Calculated properties

Calculations on a Sn_Al center in zinc-blende AlP with HSE06 hybrid DFT yield a distance from the Sn atom to its nearest neighbour, P (charge +1) of 2.48 Å and a displacement of the Sn atom from the lattice site (charge +1) of 0.03 Å.